Compound, Symmetry, Case, Functional, Net moment [μB/atom]
CrLa2O6Zn(11-20) surface, R-3, 11.1 Å slab, DFT-HSE06, 0.20
ClCrS, P3m1, "2D sheet, 1-layer slab", HISS, 1.00
Ge2Mn3SiZr3, -, "thin (10-10)-oriented layer, film thickness ~11 Å, plane indexed on the ordered lattice, Pb replacing the outermost Ge atoms", DFT-PBEsol, 0.67
Ti3MnO8, Cm, -, DFT-PBEsol, 0.25
Ag3Ni2O6Pt, C2/m, -, DFT-HSE06, 0.25
Sr8Ir4CoPt3, R3m, -, DFT-r2SCAN, 0.14
Au4Fe(101) surface, I4/mmm, 8.4 Å slab, HISS, 0.71
NbWCo4, F-43m, -, DFT-PBEsol, 0.15
HfFePtAl, F-43m, -, DFT-r2SCAN, 0.25
MnPt2Se6, C2/m, "2D sheet, 1-layer slab", r²SCAN+rVV10, 0.33
NaNiO2(100) surface, Pmmn, 11.2 Å slab, DFT-r2SCAN, 0.36
CoNi3Pd3(110) surface, Imm2, 10.6 Å slab, DFT-r2SCAN, 0.79